Simulation summary

Q: What does GGA-PBEsol give for hexagonal Ba3In (P63/m)?
A: The G-modulus is 9 GPa and the elastic modulus is 21 GPa.

Q: What does a model fitted to full electron-phonon transport (PBEsol, on bands fitted to HSE06's) give for trigonal BaMg2P2 (P-3m1)?
A: The maximum n-type power factor (direction-averaged, from a model fitted to full matrix elements) is 13 μW/(cm K²).

Q: What does r²SCAN give for the (010) face of monoclinic Ba3SrMg2Si4O14 (Cm)?
A: The surface energy γ is 1.4 J m-2.

Task: estimate the r²SCAN result for tetragonal NpRu2Si2 (I4/mmm).
Answer: bulk modulus 151 GPa